DFT results

Q: What does r²SCAN on r²SCAN+rVV10 geometries give for a surface Ru atom (bonded to 9 Ru, and to I of the adsorbate; level with the adsorbate-free surface's top heavy atom; one of 8 alike) beside intact adsorbed TiI4 on pristine ruthenium (0001) substrate (coverage 0.99 per nm²) (remark: partly dissociated, with a bond stretched by over 18%; at best metastable, as a reacted form is lower)?
A: The Bader atomic charge q(Ru) in the electronic ground state is -0.01 e, the Bader charge of Ru with the core hole (hole charge included) is -0.28 e and the range of initial-state Ru 3d5/2 core-level shifts among like atoms (max − min) is 0.07 eV.